Computed values

r2SCAN+rVV10 run on SrTh2As3 in Immm, (103) surface finished: E_vac − E_F = 3.00 eV
r2SCAN run on Zr2Al4C5 in R-3m, no. 166, (0001) face finished: E_vac − E_F = 4.26 eV
r2SCAN run on ZrNbSb in Pnma, no. 62, (210) face finished: E_vac − E_F = 4.05 eV
r2SCAN run on TaRhGa in P63/mmc, no. 194, (10-10) face finished: E_vac − E_F = 5.15 eV
r2SCAN run on Ir2Si3 in P63/mmc, no. 194, (0001) face finished: E_vac − E_F = 4.67 eV
PBEsol run on Ga2AsSe in P4/mmm, (210) surface finished: E_vac − E_F = 4.70 eV
r2SCAN+rVV10 run on RbPdCd3 in R-3m, (01-12) surface finished: E_vac − E_F = 2.80 eV
r2SCAN run on FeSbTe in P21/c, (100) surface finished: E_vac − E_F = 4.68 eV
r2SCAN run on CaPd2In in P63/mmc, no. 194, (10-12) face finished: E_vac − E_F = 3.60 eV
r2SCAN run on Ti5Si3B in P63/mcm, no. 193, (10-12) face finished: E_vac − E_F = 4.07 eV
r2SCAN run on Hf3S in Cmcm, (010) surface finished: E_vac − E_F = 3.74 eV
r2SCAN run on FeCo in Fd-3m, no. 227, (111) face finished: E_vac − E_F = 4.05 eV